compound	symmetry	case	theory	calculated Eg (direct) [eV]
HfZrSi₂O₈	Pm	keeping the HfZrTi₂O₈ lattice	PBE	4.005
NaRb3H4	Pmmm	+1% uniaxial strain along [010]	HSE06@PBE	3.336
Ga₄Te₂SeS	P3m1	-	GW (G₀W₀@PBEsol)	0.785
HfTiN₂Cl₂	Pmm2	-	r2SCAN	1.286
AlB3P4	P-43m	+4.5% uniaxial strain along [111]	PBE	0.564
ordered HfS₁.₅Se₀.₅	-	2D form	HSE06@PBE	1.937
SbAlP₂	Cm	-	r²SCAN+rVV10	0.998
KTlAl₂F₈	Cmmm	-	vdW-DF-cx	5.973